[HISS] GaP, Sn substitutional on P, spin state with total moment 2 μB for defect charge +1 and 1 μB for defect charge 0 (remark: the spin is unsure; this method missed its lab check): (+/0) charge transition level above the VBM = 0.32 eV, (+/0) charge transition level below the CBM = 2.22 eV; vs measured: GaP (F-43m): defect level below the conduction band = 69 meV (for Sn, donor); GaP (zincblende, F-43m): defect level below the conduction band = 65 meV (for Sn, donor)
[ωB97M-V//r²SCAN+rVV10] MgF₂(110), reaction Mg* + 2 F* + Zn(C2H5)2(g) → Mg vacancy + MgF(C2H5)(g) + ZnF(C2H5)(g) at a top Mg atom (originally bonded to 5 F), 1.58 nm² supercell (remark: r2SCAN+rVV10 missed its lab check on which materials etch): net reaction energy per atom removed = 6.82 eV
[ωB97M-V/SMD//B3LYP-D4 with no outer waters] aqueous conversion of [Ag(C3H2O4)2]³⁻ (linear, singlet, ligand bound by 2 carboxyl O) to [Ag(C3H2O4)2]³⁻ (seesaw, singlet, ligand bound by 4 carboxyl O), ligand, in any protonation state: malonate (remark: not checked against measurements): change in standard Gibbs free energy at 25 °C = 1.4 kJ mol⁻¹
[r²SCAN+rVV10] initially clean Ag(100) after adsorption of 9.0 F atoms per nm², 1.33 nm² supercell (remark: from a provisional projection): ⟨ICOHP⟩ of F–Ag bonds, added F bound to 4 Ag = -0.70 eV, mean ICOBI per F–Ag bond, added F with 4 Ag neighbors = 0.09
[HSE] cubic BN, C substitutional on B next to a C substitutional on B, charge -1, spin 1/2, about C1 symmetry, nucleus: N with 3 B at 1.47 to 1.49 Å, 1.95 Å from the atom with the most spin (remark: this charge is never the stable one): isotropic part of the nitrogen-14 hyperfine tensor = 81.3 MHz, dipolar hyperfine coupling T of ¹⁴N (A∥ = A_iso + 2T) = 15.5 MHz, CQ(¹⁴N) = -1.61 MHz, quadrupole asymmetry parameter = 0.18, ∫(ρ↑ − ρ↓) dV over the atom's Voronoi cell = 0.266 electrons, site-projected net spin of s character (PAW sphere) = 0.028 electrons
[DD-PBE0 on HSE06 geometries] zircon-type ZrSiO₄, La substitutional on Zr next to a H interstitial defect, charge +1, spin 1/2, about C1 symmetry, nucleus: Si with 4 O at 1.60 to 1.68 Å, 1.68 Å from the atom with the most spin (remark: this charge is never the stable one): ∫(ρ↑ − ρ↓) dV over the atom's Voronoi cell = -0.007 electrons
[ωB97X-D3(BJ)] gaseous AlCl2(iPr-amd), name: dichloro(N,N'-diisopropylacetamidinato)aluminium: distance between the central Al atom and a coordinating Cl atom = 2.110 Å, distance between the central Al atom and a coordinating N atom = 1.895 Å, Cl-Al-Cl bond angle = 115 degrees, smallest chlorine–aluminum–nitrogen angle = 115 degrees, maximum Cl–Al–N valence angle = 117 degrees, N-Al-N bond angle = 70 degrees
[one-shot HSE06 on r²SCAN+rVV10 orbitals and geometries] substrate-free Hf₀.₅Zr₀.₅O₂ film with a thickness of 6 cation layers, cut parallel to the (111) plane of the polar Pca21 crystal, polar axis c, Hf and Zr in alternate planes, with 1 × (OH⁻ added on the positive face and H⁺ added on the negative face), doped with 2 Y for Hf and 1 O vacancy per 45 Å² cell, dopants in the outermost cation layer at the polarization's positive face (remark: the same calculation in r2SCAN+rVV10 missed its lab check; includes a lasting rearrangement of the host; the doped film is only metastable with the dopants in the middle): segregation energy of Y dopants from mid-film sites (negative if energetically favourable) = -1.193 eV per Y
[PBEsol ΔSCF on r²SCAN+rVV10 geometries] amorphous InGaZnO4 with 6.9 OH per nm², Zr atom (in C7H11NZr; bonded to N and 5 C, and to 3 O of the surface) of the adsorbed product of the step O-H* + O-Zr(C5H5)(NMe2)2* → (O)2Zr(C5H5)(NMe2)* + HNMe2 (earlier: ZrCp(NMe2)3 binds at O-H and loses NMe2 as HNMe2), coverage 0.86 per nm² (remark: not checked against measurements; one small patch, and a learned potential made the glass; the surface is metastable, as it has a lower form; the product may have lower forms; less sure for a transition metal in a compound): Zr 3d5/2 core-level binding-energy shift relative to Zr bonded to 3 N and 5 C in gaseous ZrCp(NMe2)3 = 0.71 eV
[LAK ΔSCF on r²SCAN geometries] HfO₂ (amorphous) contacted on both sides by TiN(001), O atom (bonded to 2 Hf at 1.92 to 2.01 Å with an angle of 130°; 2.6 Å from the defect's centre; 4.2 Å into the amorphous HfO2 from the electrode's outer plane) at F on O's site (2.0 Å into the amorphous HfO2 from the electrode's outer plane) in a stack (remark: atoms' shifts narrowly missed their lab check; one small model of the interface; the stack has a lower, rebuilt form; the shift's zero is unsure by a few tenths of an eV): O 1s BE shift (reference: mean peak position in defect-free amorphous HfO₂, 3–5.5 Å from the metal) = -0.42 eV
[HSE] zinc-blende SiC, B substitutional on C next to a B substitutional on C, 3C polytype, charge -1, spin 1/2, about C2v symmetry, nucleus: Si with 4 C at 1.88 to 1.89 Å, 4.79 Å from the atom with the most spin, mean of 2 alike (remark: the isotropic part lacks core polarization): Fermi-contact hyperfine coupling a for silicon-29 = -4.17 MHz, axial spin-dipolar term b of the ²⁹Si A-tensor (A∥ = a_iso + 2b) = -1.53 MHz
[r²SCAN] amorphous Ta₄N with one added Au atom, relaxed from the largest voids, site-averaged (remark: a learned potential made the glass): Bader charge of Au at the saddle point of the lowest-barrier hop = -1.47 e, volume of the Bader basin of Au at the easiest hop's saddle = 23.2 Å^3, magnetic moment on Au at the transition state for the lowest-energy-barrier hop = 0 Bohr magnetons, shortest interatomic distance to Au at the saddle point of the minimum-barrier jump = 2.60 Å
[HSE06 on r²SCAN+rVV10 geometries] monoclinic (P21/c) Hf0.5Zr0.5O2 with Ba on 6.25% of the cation sites and compensating vacancies on 3.12% of the O sites, clamped to the polar phase's (001) plane at +2% biaxial strain, in its own lowest orientation, one quasi-random Hf15Zr15Ba2O62 cell (remark: not checked against measurements): HOMO energy relative to the polar Pca2_1 film, anion-aligned = 0.07 eV, ΔE_CBM vs polar Pca21 film (anion alignment) = 0.26 eV
[r²SCAN] amorphous ternary oxide containing indium and zinc in a mole ratio of 1 to 2, In atom (bonded to 6 O; 3.91 Å from the defect) at an O vacancy holding one H (charge +1; as H on metal; the missing O was bonded to 5 Zn; nearest metals Zn at 1.9 Å, Zn at 2.0 Å, Zn at 2.1 Å, Zn at 2.4 Å and Zn at 2.5 Å) (remark: such values missed their lab check, which had only other elements; a learned potential made the glass; the sign means little, as η is near 1): ¹¹⁵In NMR quadrupolar coupling parameter C_Q = -135 MHz, η (EFG) = 0.96
[harmonic transition-state theory on rev-vdW-DF2] the reaction Al(acac)(CH3)2* → Al(CH3)2* + acac* on Ru(10-11), acac: acetylacetonate (remark: this method missed its lab check on barriers; the path may rise further; only an estimate, as no saddle converged): log10(kf/s⁻¹) at 200 °C = -3.2, log10(kf/s⁻¹) at 300 °C = -0.1, log10(kf/s⁻¹) at 400 °C = 2.0, log10 of the backward rate constant in site⁻¹ s⁻¹ at 300 °C and unit coverages = 3.4, log10 of the fraction of gas-phase collisions with the surface that lead to reaction at 300 °C = 0.0
[BEEF-vdW on rev-vdW-DF2 geometries] pristine Ni(111), ordered monolayer of the alcohol C4H10O (R-OH → RO* + ½ H2, R = butyl), Γ = 3.85 molecules nm⁻², 1/cell (remark: this kind of calculation missed its lab check; such changes were mostly too negative): change in work function after coating (Δφ) = -1.59 eV